DFT results

amorphous InGaZnO₄, O atom (bonded to 1 In and 2 Zn; 3.10 Å from the defect) at interstitial H (charge +1; as a hydroxyl; nearest metals Zn at 2.4 Å, Zn at 2.5 Å, Zn at 2.5 Å, In at 2.7 Å and Ga at 2.9 Å) | LAK on r2SCAN geometries (remark: such values missed their lab check; a learned potential made the glass) | ¹⁷O quadrupolar coupling constant C_Q: 4.63 MHz
amorphous mixed oxide of indium, gallium and zinc in the atomic proportions 1:3:2, O atom (bonded to 3 Ga and 1 Zn; to 3 Ga without the defect; 2.60 Å from the defect) at an O vacancy holding two H (charge 0; as two H on metals; the missing O was bonded to 1 Ga and 3 Zn; nearest metals Ga at 1.8 Å, Zn at 2.0 Å, Zn at 2.2 Å, Zn at 2.2 Å and Ga at 3.0 Å) | HSE06 on r2SCAN geometries (remark: such values missed their lab check; a learned potential made the glass; the sign means little, as η is near 1) | ¹⁷O quadrupolar coupling constant C_Q: 2.93 MHz
amorphous mixed oxide of indium, gallium and zinc in the atomic proportions 4:2:3, O atom (bonded to 3 In; 3.09 Å from the defect) at interstitial H (charge -1; as H on metal; nearest metals Zn at 1.6 Å, In at 1.9 Å, In at 2.4 Å, In at 3.1 Å and In at 3.2 Å) | HSE06 on r2SCAN geometries (remark: such values missed their lab check; a learned potential made the glass; usually not the lowest form at this charge; includes a lasting rearrangement of the glass) | ¹⁷O quadrupolar coupling constant C_Q: 4.08 MHz
amorphous mixed oxide of indium, gallium and zinc in the atomic proportions 3:1:2, O atom (bonded to 1 In and 3 Zn; to 1 In and 4 Zn without the defect; 2.88 Å from the defect) at an O vacancy holding one H (charge +1; as H on metal; the missing O was bonded to 2 In, 1 Ga and 1 Zn; nearest metals In at 2.0 Å, In at 2.2 Å, Ga at 2.3 Å, Zn at 2.9 Å and Ga at 3.3 Å) | LAK on r2SCAN geometries (remark: such values missed their lab check; a learned potential made the glass) | ¹⁷O quadrupolar coupling constant C_Q: 1.63 MHz
amorphous In-Ga-Zn oxide (In:Ga:Zn = 2:1:2), O atom (bonded to 2 In, 1 Ga and 1 Zn at 1.86 to 2.35 Å), defect-free, quenched sample 4 | HSE06 on r2SCAN geometries (remark: such values missed their lab check; a learned potential made the glass) | ¹⁷O quadrupolar coupling constant C_Q: -1.84 MHz
amorphous mixed oxide of indium, gallium and zinc in the atomic proportions 2:1:1, O atom (bonded to 2 In and 1 Zn; to 3 In and 1 Zn without the defect; 2.18 Å from the defect) at interstitial H (charge +1; as a hydroxyl; nearest metals Zn at 2.5 Å, In at 2.7 Å, In at 2.8 Å, In at 3.2 Å and In at 3.2 Å) | HSE06 on r2SCAN geometries (remark: such values missed their lab check; a learned potential made the glass) | ¹⁷O quadrupolar coupling constant C_Q: 2.83 MHz
amorphous In-Zn oxide (In:Zn = 1:1), O atom (bonded to 2 In and 2 Zn at 1.96 to 2.26 Å), defect-free, quenched sample 1 | LAK on r2SCAN geometries (remark: such values missed their lab check; a learned potential made the glass; the sign means little, as η is near 1) | ¹⁷O quadrupolar coupling constant C_Q: -0.87 MHz
amorphous In₂O₃, O atom (bonded to 3 In; 3.30 Å from the defect) at interstitial H (charge -1; as a hydroxyl; nearest metals In at 2.3 Å, In at 2.6 Å, In at 2.7 Å, In at 2.8 Å and In at 3.0 Å) | LAK on r2SCAN geometries (remark: such values missed their lab check; a learned potential made the glass; it may ionize in a larger cell; metals trap two of the electrons, and in HSE06 such forms are almost never as stable as charge +1; includes a lasting rearrangement of the glass) | ¹⁷O quadrupolar coupling constant C_Q: 4.68 MHz